Simulation summary

crystal & space group & theory & result \\
\hline
PdAu$_2$In & No. 123 & HSEsol & DOS within ~0.2 eV of E$_F$ 0.351 states/eV per atom; average Fermi velocity 8.575 10⁵ m/s \\
TiIrAl$_4$ & No. 65 & r2SCAN meta-GGA & DOS within ~0.2 eV of E$_F$ 0.611 states/eV per atom \\
tetragonal Ni2PdIrGe2 & P4mm, No. 99 & WC & DOS within ~0.2 eV of E$_F$ 0.425 states/eV per atom \\
Mg3Y3PtSi2 & P-62m & optB86b-vdW & DOS within ~0.2 eV of E$_F$ 0.407 states/eV per atom \\